C16H4Cl4N4 (space group P-1) (pressurized to 0.5 GPa) was studied in HSE12s, where its computed band gap equals 2.27 eV.
C16F8I2 (space group P21/c) (pressurized to 8 GPa) was studied in DD-r2SCANH, where its computed band gap equals 3.28 eV.
monoclinic YHO2 was studied in HSE06, where its computed band gap equals 5.82 eV.
Within HSE06, Zr4N2O5 (space group I4cm) (ε_biax = +2% in the (110) plane, all other strains zero) is found to have a computed band gap of 3.57 eV.